DFT results

4H-SiC (space group P63mc), interstitial N, 4H polytype, neutral, 1 unpaired electron, 1e20 defects/cm³, averaged over directions; PBEsol (partly with r2SCAN force constants) + T-matrix and Boltzmann transport (remark: the same calculation in r2SCAN missed its lab check; leaves out scattering by the defect's spin or reorientation; from a small supercell, whose images affect the defect strongly); relative lowering of the 300 K lattice thermal conductivity: 54 %; added lattice thermal resistivity Δ(1/κ_L) at room temperature: 2.7 m K/kW
diamond cubic Si (space group Fd3̄m), W_Si center, neutral, 2 unpaired electrons, 1e20 defects/cm³; HSE06 (partly with r2SCAN force constants) + T-matrix and Boltzmann transport (remark: the same calculation in r2SCAN missed its lab check; leaves out scattering by the defect's spin or reorientation; from a small supercell, whose images affect the defect strongly); relative lowering of the 300 K lattice thermal conductivity: 67 %; added lattice thermal resistivity Δ(1/κ_L) at room temperature: 12 m K/kW
zinc-blende AlAs (space group F-43m), Fe on Al's site, neutral, 5 unpaired electrons, 1e20 defects/cm³; PBEsol (partly with r2SCAN force constants) + T-matrix and Boltzmann transport (remark: the same calculation in r2SCAN missed its lab check; leaves out scattering by the defect's spin or reorientation); relative lowering of the 300 K lattice thermal conductivity: 39 %; added lattice thermal resistivity Δ(1/κ_L) at room temperature: 9.2 m K/kW
wurtzite AlN, P_Al center, neutral, 1e20 defects/cm³, averaged over directions; r2SCAN + T-matrix and Boltzmann transport (remark: this method missed its lab check); relative lowering of the 300 K lattice thermal conductivity: 59 %; added lattice thermal resistivity Δ(1/κ_L) at room temperature: 4.3 m K/kW